Calculated properties

compound  symmetry  system  observed  functional  remark  surface energy [J/m2]
indium gallium aluminum nitride In4GaAlN6  Cm  (010) slab, t_film = 5.1 Å  -  MACE-MPA-0 (machine-learned potential)  -  1.58
copper selenide Cu3Se2  P-421m  (100) slab, t_film = 6.2 Å  -  r²SCAN+D3(BJ)  doubtful: it includes the strain energy of another functional's geometry  1.36
Ir-Al compound IrAl3  Pm-3m  (111) slab, t_film = 6.7 Å  -  revPBE  doubtful: it includes the strain energy of another functional's geometry  0.88
palladium ditelluride (PdTe2)  Pa-3  (001) slab, t_film = 13.1 Å  -  PBE  doubtful: it includes the strain energy of another functional's geometry  0.17
marcasite iron ditelluride (010)  Pnnm  t_film = 9.1 Å  -  PET-OMat-S (machine-learned potential)  -  0.67
Ga2PSb  Pmn21  (100) surface, 6.2 Å film  -  PBE+D3(BJ)  doubtful: it includes the strain energy of another functional's geometry  0.68
nickel (Ni)  -  (110) slab, t_film = 9.8 Å  Ni (Fm-3m): mean surface energy 2.28 J/m² (crystal-vapor)  EAM (force field)  -  1.98
platinum palladium silicide PtPdSi2  P21/m  (001) slab, t_film = 6.1 Å  -  PBE  -  1.51
titanium tungsten oxide TiWO5  Pmn21  (100) slab, t_film = 5.7 Å  -  vdW-DF-C09  doubtful: it includes the strain energy of another functional's geometry  0.90
Ga2AsBi (11-20)  P3m1  t_film = 6.5 Å  -  PBE  -  0.30
PdNiGeSi  Pmm2  (110) surface, 4.6 Å film  -  PBE  doubtful: it includes the strain energy of another functional's geometry  0.80
Ta2NbCN2 (010)  Amm2  t_film = 9.2 Å  -  PBE  -  3.11